At the r2SCAN, quasi-harmonic to first order level, Co2Ni4Si3 (space group Pnma) shows a thermal expansion along c at 300 K by r2SCAN of 9.8 10⁻⁶/K.